TS for inward diffusion of N at Ru(10-10), 1.4 × 10¹⁴ N atoms/cm², between the preferred subsurface site in the top 2.15 Å and the preferred site 2.15–4.3 Å deep / rev-vdW-DF2 / maximum displacement of the host atoms 0.41 Å / elastic strain energy stored in the host lattice 1.82 eV
Cl on O's site in a stack of amorphous HfO2 between W(110) electrodes with 6.2 more O per nm², distance to the outermost electrode plane 1.6 Å, interface 1, neighbours: 1 Hf, 2 W, sheet density 8.8×10¹³ cm⁻² / LAK (remark: one site in one model; includes a wider rearrangement of the stack; not checked against measurements) / formation energy at the Fermi energy of the electrode, using Cl2 and O2 molecules as chemical potential references 5.17 eV
4H-SiC (space group P63mc), In on Si's site, in its lowest form at each charge / DD-r²SCAN (remark: not checked against measurements) / V_rel (q = -1, EF = VBM) 10.7 Å3 / defect relaxation volume in charge state -1 at EF = E_CBM 10.2 Å3 / rate of change of the formation energy with equibiaxial tensile strain in (001), charge -1, Fermi level at the top of the valence band -253 meV/% / dE^f/dε under [100] uniaxial tension, charge state -1, EF = EV -101 meV/%
barium-doped ZrO2 in the polar Pca2_1 phase, Ba on 3.12% of cation sites with compensating V_O on 1.56% of O sites, single-domain (001) epitaxial film at -3% in-plane biaxial strain, single Zr31BaO63 SQS, 1 ∥ long axis, 3 ∥ polarization defined relative to the fluorite phase / r²SCAN+rVV10 (remark: functionals disagree widely) / clamped-ion contribution to the piezoelectric constant e33 0.65 C/m2 / e33 (internal-strain contribution) -1.34 C/m2
dissociation of adsorbed Al(Me-amd)(C2H5)2 into adsorbed Al(C2H5)2 and adsorbed Me-amd on the Al/Rh-terminated (110) surface of RhAl, Me-amd: N,N'-dimethylacetamidinate / rev-vdW-DF2 (remark: this method missed its lab check; only an estimate, as no saddle converged) / forward activation barrier from the adsorbed reactant 0.15 eV / Ea,app (from the gas-phase reactant) -1.63 eV
gaseous TaS⁻, triplet, anion of: tantalum monosulfide / ωB97X-D3(BJ) / zero-point energy EZP 0.031 eV / harmonic wave number ν̃_harm 499 1/cm
Mg adatom on suspended graphene with a 5-7 tilt grain boundary (misorientation angle 21.8°) / rev-vdW-DF2 on r²SCAN+rVV10 geometries (remark: not checked against measurements; assumes that the spin changes freely) / through-plane migration barrier across the sheet from the landing site 6.07 eV
a-Al2O3-coated a-InGa3Zn2O8, model's only O atom bonded to one Al, one In and one Zn in the amorphous InGa3Zn2O8 in a stack / PBEsol on HSE06 geometries (remark: atoms' shifts narrowly missed their lab check; one small model of the interface) / O 1s initial-state CLS with respect to the average line position in the a-InGa3Zn2O8 interior -0.91 eV
reaction CH2CH(a) → CH2C(a) + H(a) on PtSi(011), Si termination, b < a < c axis convention / optB88-vdW//rev-vdW-DF2 (remark: not checked against measurements; the surface itself rearranges) / reaction energy with each species adsorbed separately 0.79 eV
gaseous tris(dimethylamino)phosphine (P(NMe2)3), C atom (bonded to 3 H and N; one of 6 alike), single molecule in vacuum / HSE06 ΔSCF on r²SCAN+rVV10 geometries / vacuum-referenced C 1s core-level binding energy calibrated against one experimental peak 291.03 eV / shift in C 1s core ionisation energy relative to carbon attached to 4 H in CH4 gas 0.19 eV
amorphous InGaZnO4, O atom (bonded to 2 Ga and 2 Zn; 3.74 Å from the defect) at an O vacancy holding one H (charge +1; as H on metal; the missing O was bonded to 1 In, 1 Ga and 1 Zn; nearest metals Ga at 2.0 Å, In at 2.3 Å, Zn at 2.5 Å, Ga at 2.8 Å and Ga at 3.2 Å) / r²SCAN (remark: not checked against measurements; a learned potential made the glass; without the cell's charged background, about 0.2 eV higher per unit of positive charge; with the core hole its sign may differ) / initial-state O 1s core-level shift (CLS) from the mean O binding energy in the defect-free film -0.08 eV / initial-state oxygen 1s core-electron binding energy minus that of the same atom without the defect 0.07 eV
surface reaction CH3NH2_ads → CH3_ads + NH2_ads over Rh(111) / optB88-vdW//rev-vdW-DF2 (remark: the same calculation in rev-vdW-DF2 missed its lab check) / forward activation barrier from the adsorbed reactant 2.05 eV / Ea,app (from the gas-phase reactant) 0.69 eV
gas-phase reaction Sc(MeCp)3 + NH3 → Sc(MeCp)2(NH2) + MeCpH / ωB97M-V//PBE0-D3(BJ) (remark: not checked against measurements; the barrier from the reactants' complex may be much higher) / Δ‡H (one step, 298 K, from separated reactants) 24.9 kJ/mol / one-step free-energy barrier at T = 298 K and p = 1 bar, measured from the isolated reactants 69 kJ/mol / one-step free-energy barrier at T = 500 K and p = 1 bar, measured from the isolated reactants 99 kJ/mol / one-step free-energy barrier at T = 700 K and p = 1 bar, measured from the isolated reactants 129 kJ/mol
amorphous mixed oxide of indium, gallium and zinc in the atomic proportions 2:2:1, O atom (bonded to 2 In and 1 Ga at 1.82 to 2.11 Å), undefected host, quenched structure no. 4 / r²SCAN with semicore states (remark: such values missed their lab check; a learned potential made the glass) / nuclear quadrupole coupling constant C_Q of ¹⁷O 4.44 MHz
methyl-terminated amorphous SiO2 with residual OH (2.8 Si-CH3 and 1.4 OH per nm²), a model of SiOCH, reaction Ru(dmbd)(CO)3 → Ru(dmbd)(CO)2* + CO (Ru(dmbd)(CO)3 = tricarbonyl(2,3-dimethylbutadiene)ruthenium) at a full inhibitor layer of acetic acid (bound by AcOH + OH* → C2H3O2* + H2O; 0.7 per nm²), 1.45 nm² of surface per supercell / HSE06-D3(BJ)//r²SCAN+rVV10 (remark: not checked against measurements; one patch of a glass that a learned potential made; the slab may have a lower form) / reaction energy with the products still adsorbed, referenced to the separated reactants 0.89 eV / ΔE_rxn (separated reactants → separated products) 1.16 eV
BCl3 + BH3 → BHCl2 + BH2Cl (gas-phase ligand exchange) / r²SCAN-D4//ωB97X-D3(BJ) (remark: not checked against measurements) / heat of reaction ΔH at 298 K -25.9 kJ/mol
hydroxylated (111) surface of bixbyite In2O3 with 3.4 bridging OH groups per nm², following adsorption of 1.1 HF per nm², periodic surface cell, 1.78 nm² in area / r²SCAN+rVV10 (remark: a rebuilt layer, which a real surface needn't reach) / Q_Bader (mean) of added H bound to 1 O 0.62 e / mean H-O bond length for added H bonded to 1 O 0.981 Å
amorphous In-Zn oxide (In:Zn = 1:3), O atom (bonded to 1 In and 4 Zn; 3.32 Å from the defect) at an O vacancy holding one H (charge +1; as H on metal; the missing O was bonded to 1 In and 3 Zn; nearest metals Zn at 1.9 Å, Zn at 2.0 Å, In at 2.3 Å, Zn at 2.4 Å and Zn at 3.1 Å) / r²SCAN (remark: not checked against measurements; a learned potential made the glass; without the cell's charged background, about 0.2 eV higher per unit of positive charge; with the core hole its sign may differ) / initial-state O 1s core-level shift (CLS) from the mean O binding energy in the defect-free film -0.48 eV / initial-state oxygen 1s core-electron binding energy minus that of the same atom without the defect 0.01 eV
amorphous Ga-Zn mixed oxide with a molar Ga-to-Zn ratio of 5:1, Ga atom (bonded to 5 O; 3.19 Å from the defect) at an O vacancy holding two H (charge +2; as one H on metal and a hydroxyl; the missing O was bonded to 2 Ga and 2 Zn; nearest metals Ga at 1.8 Å, Zn at 2.2 Å, Ga at 2.3 Å, Zn at 2.5 Å and Ga at 3.2 Å) / r²SCAN (remark: not checked against measurements; a learned potential made the glass; without the cell's charged background, about 0.2 eV higher per unit of positive charge; with the core hole its sign may differ) / initial-state Ga 1s core-level shift (CLS) from the mean Ga binding energy in the defect-free film 0.26 eV / initial-state gallium 1s core-electron binding energy minus that of the same atom without the defect 0.17 eV
zincblende GeSi, interstitial W atom / HSE (remark: a lower state may be missing; this method missed its lab check on levels) / ZPL of the conduction-band-to-defect transition (initial charge state +1) 0.78 eV / reorganisation energy λ for electron capture by a centre of charge +1 0.10 eV / average vibrational quantum for electron capture by a centre of charge +1 31 meV / lower-bound Huang-Rhys factor for capture of an electron by the defect with charge +1 3.2 / classical CC-diagram barrier to nonradiative electron trapping by a defect of charge +1 1.20 eV / luminescence peak if a centre of charge +1 captures an electron radiatively 0.68 eV
amorphous mixed oxide of indium, gallium and zinc in the atomic proportions 4:2:3, O atom (bonded to 2 In and 2 Ga; to 1 In and 3 Ga without the defect; 3.93 Å from the defect) at interstitial H (charge +1; as a hydroxyl; nearest metals Ga at 2.3 Å, Zn at 2.4 Å, Ga at 2.8 Å, In at 3.1 Å and Zn at 3.2 Å) / r²SCAN (remark: not checked against measurements; a learned potential made the glass; without the cell's charged background, about 0.2 eV higher per unit of positive charge; with the core hole its sign may differ) / initial-state O 1s core-level shift (CLS) from the mean O binding energy in the defect-free film 0.05 eV / initial-state oxygen 1s core-electron binding energy minus that of the same atom without the defect -0.27 eV
copper (space group Fm-3m), Ru_Cu–S_Cu defect pair, supercell of 108 sites, pair distance 2.30 Å, ideal sites 2.53 Å apart, 4 shared host neighbours / r²SCAN (remark: this method missed its lab check on indium's pairs in Cu and Ag) / binding energy (positive for attraction) 0.193 eV
surface reaction NH3(ads) + O(ads) → NH2(ads) + OH(ads) on Al/Co-terminated CoAl(110) / harmonic transition-state theory on optB88-vdW//rev-vdW-DF2 (remark: the same calculation in rev-vdW-DF2 missed its lab check on barriers; a lower minimum lies just before the saddle) / common logarithm of the rate constant of the forward reaction in s⁻¹ per site, at 200 °C and unit coverages 3.7 / common logarithm of the rate constant of the forward reaction in s⁻¹ per site, at 300 °C and unit coverages 5.2 / common logarithm of the rate constant of the forward reaction in s⁻¹ per site, at 400 °C and unit coverages 6.2
BF2(NH3) → BF2 + NH3 (gas phase) / CCSD(T)//ωB97X-D3(BJ) (remark: not checked against measurements) / bond dissociation energy D_0 0.73 eV
α-Al2O3(0001) (initially bare) at a coverage of 15.3 HF/nm², periodic surface cell, 1.37 nm² in area / r²SCAN+rVV10 (remark: a rebuilt layer, which a real surface needn't reach) / initial mean Bader charge on lifted surface O with 1 bonds to added H -1.71 e / post-modification mean Bader charge, lifted surface O bonded to 1 added H -1.48 e / mean interatomic distance r(O–Al) in the unmodified structure for back bonds that remain intact when surface O binds 1 added H and is lifted 1.742 Å / mean bond length after surface treatment for the retained back bonds to aluminum of a lifted surface oxygen atom binding 1 added H 1.824 Å
gaseous SeOF, name: fluorooxoselenium / ωB97X-D3(BJ) / d(Se–O) 1.605 Å / d(Se–F) 1.750 Å / fluorine–selenium–oxygen angle 105 deg
atomic N on H/Si(111) with a single H bonded to each top Si atom, surface concentration 0.87E14 cm-2 / r²SCAN+rVV10 (remark: at best metastable, as a reacted form is lower in r2SCAN+rVV10; a bond of the surface opens) / E_vac(after adsorption) − E_vac(before adsorption) -0.03 eV / adsorbate spin magnetic moment from Hirshfeld partitioning (absolute value) 0.03 Bohr magnetons
TiN (space group Fm-3m), free-standing 0.83 nm diameter [100] nanowire, 24 atoms per repeat, as Ti12N12, 300 K, current along the wire / RPBE on rescaled r²SCAN geometries (remark: not checked against measurements) / ballistic Landauer conductance 7.98 G₀ / ballistic electrical conductance divided by cross-section area 1.13 ×10¹⁵ S/m² / ballistic conductance per area normalized to the bulk value 1.03 / electrical conductivity normalized to the bulk value for the same constant relaxation time 0.891
amorphous In-Ga mixed oxide with a molar In-to-Ga ratio of 1:2, H atom (of a hydroxyl; nearest O at 0.984 and 1.59 Å; its O has Ga at 1.87 Å (which has 5 O), In at 2.18 Å (6 O)) at interstitial H (charge +1; as a hydroxyl; nearest metals Ga at 2.5 Å, Ga at 2.6 Å, In at 2.7 Å, Ga at 2.7 Å and In at 2.9 Å) / HSE06 on r²SCAN geometries (remark: such values missed their lab check, which had only other elements; a learned potential made the glass; includes a lasting rearrangement of the glass) / NQCC C_Q for ²H 0.224 MHz / quadrupole asymmetry parameter η 0.12
isolated slab with 5 metal-atom layers built from bulk ferroelectric Pca21 ZrO2 in the (111) orientation, polarization axis c, -1.5% applied biaxial strain, 1 OH⁻ bound to the positively poled surface and as many H⁺ to the negatively poled one per 44 Å² cell / PBEsol on r²SCAN+rVV10 geometries (remark: not checked against measurements) / surface energy (mean of both faces, relative to the equally strained crystal and free H2O at 0 K) 0.84 J/m^2 / energy relative to the bulk monoclinic (P21/c) phase without strain and free H2O at 0 K 297.9 meV per cation / E_rel of the parent bulk at equal strain (ref. unstrained bulk m-phase, P21/c) 63.7 meV per cation / E(products) − E(reactants) per pair of charges put on the faces when the bare slab takes up H2O -2.257 eV
gas-phase dissociative electron attachment e⁻ + MeNO2 → CH2NO2 + H⁻, parent molecule: nitromethane / CCSD(T)//ωB97X-D3(BJ) (remark: not checked against measurements) / thermochemical onset at 0 K 3.58 eV
reaction Ti(N(CH3)2)2Cl* + AlH(CH3)2Cl* → TiH(N(CH3)2)2Cl* + Al(CH3)2Cl* on Al-terminated γ-TiAl(110) / harmonic transition-state theory on optB88-vdW//rev-vdW-DF2 (remark: the same calculation in rev-vdW-DF2 missed its lab check on barriers; the barrier may be far too high, as the path may not begin at the reactant's lowest pose) / log10 of the site-normalized backward rate constant in s⁻¹ at unit coverages, 300 °C 2.2